Relaxed structures from a DFT study of the reaction MoF5* → MoF4* + F* on Si-terminated Mo3Si(110) precovered with 14.8 H per nm²

They can include metastable forms and reference structures, such as a clean host or a free molecule. Learned potentials proposed many of the starting structures, and made any amorphous part.

A slab (H20Mo48Si24), relaxed in rev-vdW-DF2 with the first 32 atoms held:
92
Lattice="11.9807 0 0 -3.9936 11.2955 0 0 0 22.5" pbc="T T F"
Si 5.99 0 6
Si 9.984 1.412 6
Si 1.997 2.824 6
Si 5.99 4.236 6
Si -1.997 5.648 6
Si 1.997 7.06 6
Si 5.99 8.472 6
Si -1.997 9.884 6
Mo 0.499 0.706 6.865
Mo 3.494 0.706 6.865
Mo -0.499 3.53 6.865
Mo 8.486 3.53 6.865
Mo 4.493 6.354 6.865
Mo 7.488 6.354 6.865
Mo 0.499 9.178 6.865
Mo 3.494 9.178 6.865
Mo 7.987 0.706 7.729
Mo 5.99 2.118 7.729
Mo 3.994 3.53 7.729
Mo 1.997 4.942 7.729
Mo 0 6.354 7.729
Mo -1.997 7.766 7.729
Mo 7.987 9.178 7.729
Mo 5.99 10.589 7.729
Mo 1.498 2.118 8.594
Mo 10.483 2.118 8.594
Mo 6.489 4.942 8.594
Mo 9.485 4.942 8.594
Mo 2.496 7.766 8.594
Mo 5.491 7.766 8.594
Mo -1.498 10.589 8.594
Mo 1.498 10.589 8.594
Si -0.001 0.004 9.423
Si 3.995 1.415 9.409
Si 7.988 2.828 9.409
Si 3.986 5.638 9.419
Si 7.981 7.053 9.44
Si 0.004 8.477 9.426
Si 4.001 9.892 9.435
Si -0.007 4.239 9.457
Mo 9.43 0.665 10.309
Mo 6.539 0.757 10.279
Mo 5.452 3.484 10.349
Mo 2.516 3.57 10.348
Mo 1.479 6.264 10.299
Mo -1.45 6.444 10.317
Mo -2.566 9.104 10.299
Mo 6.519 9.234 10.342
Mo 2.006 0.683 11.146
Mo 0.006 2.099 11.138
Mo 9.973 3.514 11.137
Mo 7.963 4.927 11.12
Mo 5.982 6.343 11.139
Mo 2 9.2 11.135
Mo 0.034 10.592 11.138
Mo 3.982 7.774 11.151
Mo -0.351 7.959 12.021
Mo 4.472 1.989 12.119
Mo 7.582 2.252 12.092
Mo 3.559 5.084 12.127
Mo 7.531 10.636 12.066
Mo 0.381 4.831 12.233
Mo 4.412 10.508 12.21
Mo 8.413 7.625 12.275
H 0.638 0.95 12.512
H -0.68 3.228 12.539
H 3.259 0.562 12.55
H 8.636 3.818 12.566
Si -1.891 5.783 12.611
H 7.259 6.077 12.556
H 4.709 6.574 12.553
H 3.419 8.934 12.574
Si 6.106 0.126 12.693
Si 1.874 6.952 12.713
Si -2.056 9.736 12.69
Si 9.844 1.363 12.818
Si 2.071 3.03 12.875
Si 6.095 8.472 12.87
Si 5.831 3.994 12.966
H 6.064 10.316 13.286
H 4.827 2.587 13.748
H -0.724 5.218 13.69
H 9.145 6.631 13.695
H 7.561 2.292 13.821
H 0.959 4.327 13.791
H 3.563 4.869 13.846
H 8.082 8.02 13.915
H 4.196 10.624 13.925
H 10.383 1.583 14.202
H 1.996 2.362 14.213
H 5.598 8.137 14.238
H 6.173 4.547 14.309
